Computed values

| Compound | Space group | Case | Method | Remark | Result |
|---|---|---|---|---|---|
| Nb3WMo2 | Cm | (010) surface, 9.6 Å film | optB88-vdW | - | density of states N(E) averaged over approximately E_F ± 0.2 eV 1.081 states/eV per atom |
| Cd₄SnSe₅ | I4/mmm | (100) surface, film thickness 4.0 Å | r²SCAN+rVV10 | - | electron affinity χ 3.91 eV |
| Zr₆MoRh | I4/mmm | (100) surface, film thickness 11.6 Å | HSE06 | - | density of states N(E) averaged over approximately E_F ± 0.2 eV 0.831 states/eV per atom |
| LuCu₂Si₂ | I4/mmm | (100) surface, film thickness 7.7 Å | PBEsol | doubtful | density of states N(E) averaged over approximately E_F ± 0.2 eV 0.489 states/eV per atom |
| SrAu₂AgZn₂ | P3̄m1 | neutral Au_{Ag} center, 36 atoms per supercell | HSE06 | doubtful | density of states N(E) averaged over approximately E_F ± 0.4 eV 0.356 states/eV per atom |
| Li4CuNCl2 | Immm | (100) surface, 9.0 Å film | SCAN | - | WF 3.16 eV |
| CoAlGe | P4/nmm | - | PBEsol+DMFT | - | largest long-lived d-shell local moment in the paramagnetic state 0.116 μ_B; largest unscreened (instantaneous) d-shell local moment 1.316 μ_B; quasiparticle mass enhancement 1/Z 1.220 |
| NaCu₄S₄ | P3̄m1 | - | r²SCAN+rVV10 | - | density of states N(E) averaged over approximately E_F ± 0.4 eV 0.261 states/eV per atom |
| CsB₃H₃ | Fm3̄m | - | HSE06 | - | calculated widest gap in the density of states around E_F 5.162 eV; calculated energy gap between occupied and unoccupied states 5.162 eV |
| CaPtP | Pmc2₁ | (110) surface, film thickness 3.8 Å | PBEsol | - | surface formation energy 1.10 J m-2 |
| Co₄AgSe₈ | F4̄3m | (001) surface, film thickness 14.9 Å | r²SCAN | - | density of states N(E) averaged over approximately E_F ± 0.2 eV 0.483 states/eV per atom |
| CaBe₂N₂ | I4/mcm | (100) surface, film thickness 5.5 Å | HSE06 | - | calculated band gap 2.79 eV |
| HgGaTeI | - | neutral Ga-on-Te antisite in a sheet, 36-atom cell | BLYP | - | total spin magnetic moment of the cell 1 μ_B; largest atomic spin magnetic moment 0.216 μ_B |
| CuMoO₄ (copper molybdate) | Cmcm | - | HISS | - | net magnetization 0.17 μB per atom |
| Ag₂InAsSe₄ | Aem2 | - | PBEsol | doubtful | hole conductivity effective mass (directional harmonic mean) 1.270 m₀ |
| Be₂ZnCdSi₄P₈ | C2 | - | r²SCAN+rVV10 | doubtful: it includes the strain energy of another functional's geometry | formation energy referenced to the Ama2 phases of BeZnSi₂P₄ and BeCdSi₂P₄ -0.252 meV/atom |
| La₃Rh₄Ga₂ | C2/m | (010) surface, film thickness 8.4 Å | PET-OMat-S (machine-learned potential) | - | surface formation energy 1.01 J m-2 |
| scheelite-type strontium tungstate | - | Sc_{W} center, site fraction 1/10 | r²SCAN | - | substitution energy E_sub 5.25 eV |
| La₂Pd₂Sn | P4/mbm | (100) surface, film thickness 15.6 Å | HSE06 | - | WF 2.59 eV |
| Sc₈Si₄TeSe₃ | R3̄m | - | r²SCAN+SOC | doubtful: it includes the strain energy of another functional's geometry | formation energy -1.26 eV per atom |
| ScCu₆O₈ | Fm3̄m | neutral Scᵢ center, 30 atoms per supercell | HSE06 | - | density of states N(E) averaged over approximately E_F ± 0.4 eV 0.323 states/eV per atom |
| calcium titanate-type magnesium aluminate | - | - | DD-r²SCANH | - | calculated widest gap in the density of states around E_F 9.208 eV; calculated energy gap between occupied and unoccupied states 9.208 eV |
| RuCo2Ni | P-6m2 | (11-20) surface, 5.1 Å film | PBEsol | - | net magnetization 1.07 μB per atom |
| eta-Ti₄Ni₂O | - | Pt_{Ni} center, site fraction 1/8 | r²SCAN+rVV10 | - | density of states N(E) averaged over approximately E_F ± 0.4 eV 0.800 states/eV per atom; spin polarization P close to the Fermi level 15.61 %; total spin magnetic moment of the cell 6.929 μ_B; largest atomic spin magnetic moment 0.378 μ_B |
| Nb₂V₃Al | R3̄m | - | r²SCAN | - | density of states N(E) averaged over approximately E_F ± 0.4 eV 1.054 states/eV per atom |
| SnGe₄Si₇ | P3m1 | neutral Snᵢ center, 36-atom cell, chemical potentials of the pure elements | PET-OMat-S (machine-learned potential) | - | ΔE_f 2.69 eV |
| GaAl2As3 | Pmn21 | - | PET-OMAD-S (machine-learned potential) | - | formation energy -0.39 eV per atom |
| zinc-blende GaN | F-43m | Pt substituting for Ga, 1 in 27 | r²SCAN | doubtful | largest atomic spin magnetic moment 1.133 μ_B |
| MgAgSn | I4/mmm | neutral Sn vacancy, 30-atom cell, from the pure elements | r²SCAN+SOC | doubtful: it includes the strain energy of another functional's geometry | ΔE_f 0.54 eV |
| Sr2CaP4 | Fdd2 | (010) surface, 12.8 Å film | SCAN | - | E_vac − E_VBM 3.41 eV |
| Y₁₂SiGeTe₆Se₄ | C2/m | - | HSE06 | - | density of states N(E) averaged over approximately E_F ± 0.4 eV 0.338 states/eV per atom; formation energy referenced to the C2/m phases of Y₆SiTe₃Se₂ and Y₆GeTe₃Se₂ -0.172 meV/atom |
| La₂Pt₂Ge₃ | P2₁/m | - | HSE12s | - | density of states N(E) averaged over approximately E_F ± 0.4 eV 0.300 states/eV per atom |